Simulation summary

compound	symmetry	system	theory	remark	solution energy E_sol excluding zero-point energy [eV]	E_sol incl. r2SCAN ZPE [eV]
tetragonal Ti2N (dititanium nitride)	P42/mnm, no. 136	V_Ti–C complex, C coordination: 6 Ti + 1 N, incl. E_f(V_Ti) vs. elemental Ti, C source: CH4, H2 released	PBEsol on rescaled r2SCAN geometries	not checked against measurements	4.72	4.18